First-principles data

crystal; space group; method; result
C3H9F6N3O2V2; #17; r2SCAN+U+rVV10; "modulus of the oxygen nuclear quadrupole coupling e²Qq/h 1.62 MHz; highest-frequency O NQR line 0.478 MHz"
GaInPt5; #123; DFT (r2SCAN); "modulus of the gallium nuclear quadrupole coupling e²Qq/h 2.42 MHz; highest-frequency Ga NQR line 1.21 MHz"
CuHfSc2; #123; DFT (r2SCAN); "modulus of the hafnium nuclear quadrupole coupling e²Qq/h 55.4 MHz; highest-frequency Hf NQR line 11.9 MHz; EFG Vzz (Cu) -1.58 ×10²¹ V/m²; η of the EFG at Cu 0.00; modulus of the copper nuclear quadrupole coupling e²Qq/h 8.38 MHz; highest-frequency Cu NQR line 4.19 MHz"
IrLa2Br; #166; r2SCAN+rVV10; "modulus of the bromine nuclear quadrupole coupling e²Qq/h 15.4 MHz; highest-frequency Br NQR line 7.69 MHz"
In2Au8Pd; #12; DFT (r2SCAN); "modulus of the indium nuclear quadrupole coupling e²Qq/h 80.7 MHz; highest-frequency In NQR line 12.6 MHz"
Nb2PtAl3; P63/mmc; DFT (r2SCAN); "modulus of the aluminum nuclear quadrupole coupling e²Qq/h 3.25 MHz; highest-frequency Al NQR line 0.959 MHz"
ZnNiLa3; #12; DFT (r2SCAN); "modulus of the zinc nuclear quadrupole coupling e²Qq/h 3.54 MHz; highest-frequency Zn NQR line 1.03 MHz"
CoFeZrSc; #99; DFT (r2SCAN); "modulus of the zirconium nuclear quadrupole coupling e²Qq/h 15.7 MHz; highest-frequency Zr NQR line 4.70 MHz; EFG Vzz (Fe) -0.84 ×10²¹ V/m²; η of the EFG at Fe 0.00; EFG Vzz (Co) -2.30 ×10²¹ V/m²; η of the EFG at Co 0.00"
EuNaS2; #166; DFT (r2SCAN); "modulus of the sulfur nuclear quadrupole coupling e²Qq/h 2.27 MHz; highest-frequency S NQR line 1.13 MHz"
Cu4CaGe2; #166; DFT (r2SCAN); "modulus of the germanium nuclear quadrupole coupling e²Qq/h 24.7 MHz; highest-frequency Ge NQR line 4.12 MHz"
Ga2CuLiS4; #82; DFT (r2SCAN); "modulus of the copper nuclear quadrupole coupling e²Qq/h 8.04 MHz; highest-frequency Cu NQR line 4.02 MHz; EFG Vzz (S) -10.0 ×10²¹ V/m²; η of the EFG at S 0.69; modulus of the sulfur nuclear quadrupole coupling e²Qq/h 16.8 MHz; highest-frequency S NQR line 9.06 MHz"
In3Cu2Ca; #191; DFT (r2SCAN); "modulus of the copper nuclear quadrupole coupling e²Qq/h 2.85 MHz; highest-frequency Cu NQR line 1.42 MHz; EFG Vzz (In) -8.14 ×10²¹ V/m²; η of the EFG at In 0.07; modulus of the indium nuclear quadrupole coupling e²Qq/h 152 MHz; highest-frequency In NQR line 25.3 MHz"